DFT results

Li4TlInBi2 (P-3m1) / r2SCAN+rVV10 / crystallographic density D_x 7.12 g/cm^3 / energy relative to competing phases 51 meV atom⁻¹ / E_coh per atom 2.45 eV/atom / density of states at the Fermi energy 0.09 per eV per atom
NiZn3 (Pm-3m) / r²SCAN / crystallographic density D_x 8.42 g/cm^3 / energy relative to competing phases 43 meV atom⁻¹ / E_coh per atom 2.43 eV/atom / density of states at the Fermi energy 0.34 per eV per atom
SrIr2O5 (P42/mnm) / r2SCAN+rVV10 / crystallographic density D_x 9.39 g/cm^3 / energy relative to competing phases 97 meV atom⁻¹ / E_coh per atom 5.38 eV/atom / density of states at the Fermi energy 0.39 per eV per atom
YPd4Ga3 (P63/mmc) / r²SCAN / crystallographic density D_x 9.08 g/cm^3 / energy relative to competing phases 39 meV atom⁻¹ / E_coh per atom 4.40 eV/atom / density of states at the Fermi energy 0.45 per eV per atom
Ru3Se5F2 (Pca21) / r2SCAN+rVV10 / crystallographic density D_x 7.22 g/cm^3 / energy relative to competing phases 53 meV atom⁻¹ / E_coh per atom 4.38 eV/atom / density of states at the Fermi energy 0.12 per eV per atom
BaBiCuF7 (P1) / r²SCAN / crystallographic density D_x 6.29 g/cm^3 / energy relative to competing phases 38 meV atom⁻¹ / E_coh per atom 4.28 eV/atom
RhZrTe4 (P-3m1) / r2SCAN+rVV10 / crystallographic density D_x 7.13 g/cm^3 / energy relative to competing phases 23 meV atom⁻¹ / E_coh per atom 4.38 eV/atom / density of states at the Fermi energy 0.37 per eV per atom
GaSi5 (Cmc21) / r²SCAN / crystallographic density D_x 2.88 g/cm^3 / energy relative to competing phases 23 meV atom⁻¹ / E_coh per atom 4.34 eV/atom / density of states at the Fermi energy 0.07 per eV per atom
wurtzite manganese(II) oxide (P63mc) / r2SCAN+U / crystallographic density D_x 4.43 g/cm^3 [experimental value: MnO (Fm-3m): density = 5.37 g/cm³ (296 K)]
BaMgVF6 (C2) / r2SCAN+U / crystallographic density D_x 3.94 g/cm^3 / energy relative to competing phases 30 meV atom⁻¹
Sr3PtTe4 (R-3m) / r²SCAN / crystallographic density D_x 6.11 g/cm^3 / energy relative to competing phases 276 meV atom⁻¹ / E_coh per atom 3.87 eV/atom / density of states at the Fermi energy 0.23 per eV per atom
VCoAs (F-43m) / r²SCAN / crystallographic density D_x 7.35 g/cm^3 / E_coh per atom 4.46 eV/atom / density of states at the Fermi energy 0.798 per eV per atom
Bi4B18SeS17 (P1) / r2SCAN+rVV10 / crystallographic density D_x 4.17 g/cm^3 / energy relative to competing phases 32 meV atom⁻¹ / E_coh per atom 4.88 eV/atom
SnMoSe5 (P1) / r2SCAN+rVV10 / crystallographic density D_x 5.47 g/cm^3 / energy relative to competing phases 61 meV atom⁻¹ / E_coh per atom 3.73 eV/atom
SiS2 (silicon disulfide) (Fd-3m) / r2SCAN+rVV10 / crystallographic density D_x 2.94 g/cm^3 / E_coh per atom 4.29 eV/atom [experimental value: SiS2 (Ibam): density = 2020 kg/m³, or 2.02 g/cm³ (298 K), cohesive energy = 4.21 eV per atom (heats of formation)]
CrVF8 (C2/m) / r2SCAN+U+rVV10 / crystallographic density D_x 3.04 g/cm^3 / energy relative to competing phases 15 meV atom⁻¹
Ga2Ge3Bi5 (Pm) / r2SCAN+rVV10 / crystallographic density D_x 8.08 g/cm^3 / energy relative to competing phases 45 meV atom⁻¹ / E_coh per atom 3.05 eV/atom / density of states at the Fermi energy 0.13 per eV per atom
InMo3N5 (Amm2) / r²SCAN / crystallographic density D_x 7.18 g/cm^3 / energy relative to competing phases 146 meV atom⁻¹ / E_coh per atom 5.12 eV/atom / density of states at the Fermi energy 0.29 per eV per atom
HfRuTaO7 (P21/c) / r2SCAN+rVV10 / crystallographic density D_x 8.20 g/cm^3 / E_coh per atom 6.76 eV/atom
Mg2IrO4 (Pna21) / r²SCAN / crystallographic density D_x 6.68 g/cm^3 / energy relative to competing phases 66 meV atom⁻¹ / E_coh per atom 5.17 eV/atom
Hf3Ta3Bi2 (R32) / r²SCAN / crystallographic density D_x 14.97 g/cm^3 / energy relative to competing phases 259 meV atom⁻¹ / E_coh per atom 5.83 eV/atom / density of states at the Fermi energy 0.94 per eV per atom
WRe3C2 (P-3m1) / r²SCAN / crystallographic density D_x 18.12 g/cm^3 / E_coh per atom 7.71 eV/atom / density of states at the Fermi energy 0.354 per eV per atom
Zr (Fm-3m) / r²SCAN / crystallographic density D_x 6.49 g/cm^3 / E_coh per atom 5.62 eV/atom / density of states at the Fermi energy 1.431 per eV per atom [experimental value: Zr (P63/mmc): cohesive energy = 6.31 eV per atom (sublimation energy); Zr (α, P63/mmc): density = 6.5 g/cm³]
Ca3Sb (Pm-3m) / r²SCAN / crystallographic density D_x 3.23 g/cm^3 / energy relative to competing phases 181 meV atom⁻¹ / E_coh per atom 2.82 eV/atom / density of states at the Fermi energy 0.62 per eV per atom